DFT results

ordered IrGe0.5Si0.5 (space group P2_1), biaxially strained by +1.5% in the (001) plane, cell otherwise fixed by PBE+rVV10L (remark: doubtful) => DOS within ~0.2 eV of EF 0.132 states/eV per atom
Cd2SSe (space group P4/mmm), +1% biaxial strain in the (001) plane by WC (remark: doubtful) => DOS within ~0.2 eV of EF 0.119 states/eV per atom
IrTiSi2 (space group P2_1/m), biaxial ε∥ = +1%, (001) plane by DFT (PBEsol) => DOS within ~0.2 eV of EF 0.522 states/eV per atom, strain-induced change in total energy 2.090 meV per atom, mean biaxial stress (tension positive) 2.580 GPa
MoVN2 (space group P-6m2) by r2SCAN meta-GGA => DOS within ~0.2 eV of EF 0.537 states/eV per atom
δ-TaN (space group Fm-3m) by DFT (PBEsol) => DOS within ~0.2 eV of EF 0.368 states/eV per atom, relative energy vs. the P-62m polymorph 288.4 meV per atom
MoGe (space group P2_13) by DFT (PBEsol) => DOS within ~0.2 eV of EF 0.725 states/eV per atom, Tm 1623 K
PdNi3GeSi3 (space group Pm) by r2SCAN meta-GGA (remark: doubtful: the k-mesh, or the interpolation on it, may be too coarse) => DOS within ~0.2 eV of EF 0.242 states/eV per atom
A7 Sb, pressurized to 4 GPa by DFT (PBE) (remark: doubtful) => DOS within ~0.2 eV of EF 0.145 states/eV per atom
Fe4NiCo3 (space group Im-3m) by LDA (VWN) => DOS within ~0.2 eV of EF 1.160 states/eV per atom, spin polarization near EF -72.16 %, max. atomic spin moment ms 2.704 μ_B
Cu by WC => DOS within ~0.2 eV of EF 0.299 states/eV per atom, ⟨vF⟩ 10.89 10⁵ m/s
B2 AlRh, pressurized to 12 GPa by rSCAN => DOS within ~0.2 eV of EF 0.227 states/eV per atom, ⟨vF⟩ 6.467 10⁵ m/s
TiNbSi4 (space group F222), +0.8% uniaxial strain along [100] by DFT (PBEsol) => DOS within ~0.2 eV of EF 0.252 states/eV per atom, strain-induced change in total energy 0.876 meV per atom, uniaxial stress (+ tensile, − compressive) 2.742 GPa
Ru2TaTi (space group P4/mmm), [001] axis strained uniaxially by +2% by r2SCAN meta-GGA => DOS within ~0.2 eV of EF 0.746 states/eV per atom, ⟨vF⟩ 3.460 10⁵ m/s, strain-induced change in total energy 2.953 meV per atom, uniaxial stress (+ tensile, − compressive) 3.155 GPa
NbSi4C5 (space group I-4m2), ε = +1% along [001], all other strain components zero by DFT (PBE) => DOS within ~0.2 eV of EF 0.313 states/eV per atom, strain-induced change in total energy 1.152 meV per atom, uniaxial stress (+ tensile, − compressive) 3.479 GPa
AgW3Ta (space group Cm), pressurized to 2.5 GPa by r2SCAN meta-GGA => DOS within ~0.2 eV of EF 0.610 states/eV per atom
AgIr (space group Cmmm) by r2SCAN+rVV10 => DOS within ~0.2 eV of EF 0.966 states/eV per atom, ⟨vF⟩ 4.123 10⁵ m/s